Simulation summary

Compound  Space group  Case  Method  Remark  Result
NiRuGe2  P2_1, #4  +3% equibiaxial strain in (010)  AM05  doubtful  density of states within about 0.2 eV of the Fermi level 0.236 states/eV per atom
H2InTiO4  Pm, #6  -  PBE  -  density of states within about 0.2 eV of the Fermi level 0.381 states/eV per atom; spin polarisation near the Fermi level 92.15 %; largest spin moment on one atom 0.796 μB
AlAg  R-3m, #166  -  PBEsol  -  density of states within about 0.2 eV of the Fermi level 0.322 states/eV per atom; mean Fermi velocity 9.974 10⁵ m/s
Si2GeC  P-4m2  -1.6% uniaxial strain along [110]  PBE  -  density of states within about 0.2 eV of the Fermi level 0.208 states/eV per atom; mean Fermi velocity 5.075 10⁵ m/s; energy relative to the unstrained cell 1.814 meV/atom; uniaxial stress, positive in tension -2.325 GPa
1T-PtSe2  -  -1% equibiaxial strain in (0001)  PBE+D3(BJ)  -  density of states within about 0.2 eV of the Fermi level 0.239 states/eV per atom; mean Fermi velocity 4.632 10⁵ m/s; energy relative to the unstrained cell 2.406 meV/atom; mean in-plane stress, positive in tension -1.954 GPa
Ag3Au  P6_3/mmc, #194  -  r2SCAN  -  density of states within about 0.2 eV of the Fermi level 0.274 states/eV per atom
Al3NPSb  Cm, #8  +1% strain applied along the [100] axis  PBEsol  -  density of states within about 0.2 eV of the Fermi level 0.180 states/eV per atom; energy relative to the unstrained cell 0.787 meV/atom; uniaxial stress, positive in tension 1.366 GPa
PdHf2  Fm-3m  on the lattice of PdAl2  rev-vdW-DF2  -  density of states within about 0.2 eV of the Fermi level 1.159 states/eV per atom; mean Fermi velocity 4.171 10⁵ m/s
ReSnSSe3  P3m1, #156  -  PBE+D3(BJ)  -  density of states within about 0.2 eV of the Fermi level 0.554 states/eV per atom
β-Sn  -  -2% equibiaxial strain in (001)  revTPSS  -  density of states within about 0.2 eV of the Fermi level 0.440 states/eV per atom; mean Fermi velocity 13.17 10⁵ m/s
Zn5Y  P6/mmm, #191  with the lattice vectors of YNi5  PBEsol  -  density of states within about 0.2 eV of the Fermi level 0.290 states/eV per atom
NiPdSi2  P4mm, #99  -  LDA  -  density of states within about 0.2 eV of the Fermi level 0.274 states/eV per atom; mean Fermi velocity 6.543 10⁵ m/s
LaB2  P6/mmm, #191  +3% equibiaxial strain in (11-20)  PBEsol  -  density of states within about 0.2 eV of the Fermi level 0.534 states/eV per atom; mean Fermi velocity 5.644 10⁵ m/s; mean in-plane stress, positive in tension 4.146 GPa
MoZrK2O6  P4/mmm, #123  under 6 GPa  PBEsol  -  density of states within about 0.2 eV of the Fermi level 0.113 states/eV per atom
ordered Sn0.5Ge0.5Se2  P2/m, #10  -  vdW-DF-cx  doubtful  density of states within about 0.2 eV of the Fermi level 0.158 states/eV per atom
Al2ScAs3  P-6m2, #187  with the lattice vectors of ScAl2P3  LDA  -  density of states within about 0.2 eV of the Fermi level 0.235 states/eV per atom
Fe4NiCo3  Im-3m, #229  -1.5% strain applied along the [001] axis  PBE  -  density of states within about 0.2 eV of the Fermi level 1.041 states/eV per atom; spin polarisation near the Fermi level -70.83 %; largest spin moment on one atom 2.774 μB; energy relative to the unstrained cell 0.355 meV/atom; uniaxial stress, positive in tension -0.851 GPa
Cu2Ir  I4/mmm, #139  -1% equibiaxial strain in (110)  PBE  -  density of states within about 0.2 eV of the Fermi level 0.894 states/eV per atom; mean Fermi velocity 3.757 10⁵ m/s
Ni3CoFe2Mn2  P4mm, #99  under 20 GPa  PBE  -  density of states within about 0.2 eV of the Fermi level 1.791 states/eV per atom; largest spin moment on one atom 0.563 μB
TaVSe5  I4mm  at 1.5 GPa  PBEsol  -  density of states within about 0.2 eV of the Fermi level 0.639 states/eV per atom
Sr2SnRuO6  I4/m  -  optB86b-vdW  -  density of states within about 0.2 eV of the Fermi level 0.501 states/eV per atom; spin polarisation near the Fermi level -99.63 %; largest spin moment on one atom 1.375 μB
WNbSe4  P-6m2, #187  -  PBE  -  density of states within about 0.2 eV of the Fermi level 0.462 states/eV per atom
SnTa3  P6_3/mmc, #194  with the lattice vectors of V3Sn  PBE  -  density of states within about 0.2 eV of the Fermi level 0.859 states/eV per atom
PdGe  F-43m, #216  -  SCAN  -  density of states within about 0.2 eV of the Fermi level 0.465 states/eV per atom; mean Fermi velocity 9.157 10⁵ m/s